## Hf8C4N3 [C2/m], neutral point defect N_C (site 2 of 3), 30-atom cell, from the pure elements
DFT (PBEsol) results
formation energy: -1.9 eV

## D019 Mg3Y [P63/mmc], neutral point defect v_Mg, 24-atom cell, Mg-rich
DFT-LDA results
remark: doubtful: it includes the strain energy of another functional's geometry
formation energy: 1.6 eV

## RaThN2 [P63/mmc], neutral point defect v_N, 32-atom cell, from the pure elements
HSE06 hybrid DFT results
remark: doubtful: it includes the strain energy of another functional's geometry
formation energy: 2.8 eV

## Ca2Pt3PdAl4 [P-4m2], neutral point defect v_Pt (5-fold site), 30-atom cell, from the pure elements
HSE06 hybrid DFT results
remark: doubtful: it includes the strain energy of another functional's geometry
formation energy: 3.4 eV

## Y8CSe3S4 [R-3m], neutral point defect v_Y (next to 3 S and 3 Se), 32-atom cell, from the pure elements
DFT-LDA results
remark: doubtful: it includes the strain energy of another functional's geometry
formation energy: 2.0 eV

## HgC4N2H4Br2 [C2/m], neutral point defect v_Br, 26-atom cell, from the pure elements
rVV10 results
formation energy: 2.4 eV

## ZrTi4NbN6 [P3m1], neutral Nb vacancy, 48-atom cell, from the pure elements
HSE06 hybrid DFT results
remark: doubtful: it includes the strain energy of another functional's geometry
formation energy: 1.2 eV

## Sc5PdNi4 [P4/mmm], neutral Pd-on-Sc antisite (site 1 of 3), 40-atom cell, from the pure elements
PET-OMat-S (machine-learned potential) results
formation energy: 0.4 eV

## Ag3GaBi3S8 [R-3m], neutral Ag interstitial, 30-atom cell, from the pure elements
r2SCAN meta-GGA results
formation energy: -0.5 eV

## ordered Sn0.5Ge0.4Si0.1 [Cm], neutral point defect v_Sn (site 2 of 5), 30-atom cell, from the pure elements
DFT (PBEsol) results
formation energy: 1.5 eV

## Ti4AuSiN2 [P-6m2], neutral point defect Si_Au, 32-atom cell, from the pure elements
PET-OMat-S (machine-learned potential) results
formation energy: -0.1 eV

## Ni3InSnS2 [R-3m], neutral point defect v_In, 28-atom cell, from the pure elements
DFT-LDA results
remark: doubtful: it includes the strain energy of another functional's geometry
formation energy: 2.0 eV

## ordered In0.5Ga0.5As [I-42m], neutral point defect As_Ga (site 1 of 2), 32-atom cell, from the pure elements
r2SCAN+D3(BJ) results
formation energy: 2.3 eV

## YRuSi [P4/nmm], neutral Si vacancy, 24-atom cell, from the pure elements
DFT (PBEsol) results
formation energy: 4.4 eV

## Sn2Ge5Si5 [P-4m2], neutral Cu interstitial, 48-atom cell, from the pure elements
DFT-LDA results
formation energy: 1.5 eV

## Zr4Co7Ge6 [Im-3m], neutral point defect Co_Zr, 34-atom cell, from the pure elements
DFT (PBEsol) results
formation energy: 3.1 eV

## V2MoB6 [P6/mmm], neutral point defect Va_Mo, 54-atom cell, from the pure elements
HSE06 hybrid DFT results
remark: doubtful: it includes the strain energy of another functional's geometry
formation energy: 0.4 eV

## VCo2Pt [P4/mmm], neutral point defect Va_Co, 32-atom cell, from the pure elements
r2SCAN+rVV10 results
remark: doubtful
formation energy: 1.9 eV

## FeCo14Ge [P4/mmm], neutral Ge-on-Co antisite (site 3 of 5), 32-atom cell, from the pure elements
r2SCAN meta-GGA results
formation energy: 0.3 eV

## Ge7S3SeTe3 [P1], neutral point defect v_Se, 70-atom cell, from the pure elements
DFT-LDA results
remark: doubtful: it includes the strain energy of another functional's geometry
formation energy: 1.7 eV

## AuCuSn3 [P-1], neutral point defect Cu_Au, 30-atom cell, from the pure elements
HSE06 hybrid DFT results
remark: doubtful: it includes the strain energy of another functional's geometry
formation energy: 0.3 eV

## Sr2Mg5In3 [P-4m2], neutral Sr interstitial, 30-atom cell, from the pure elements
r2SCAN+rVV10 results
remark: doubtful
formation energy: 0.1 eV

## La2Ni4GaSi3 [P-4m2], neutral point defect Ga_Ni (site 2 of 3), 30-atom cell, from the pure elements
AM05 results
remark: doubtful: it includes the strain energy of another functional's geometry
formation energy: 0.1 eV

## ordered Mg0.25Zn0.75S0.5Se0.5 [Pm], neutral point defect v_S (next to 4 Zn), 32-atom cell, from the pure elements
r2SCAN meta-GGA results
formation energy: 4.1 eV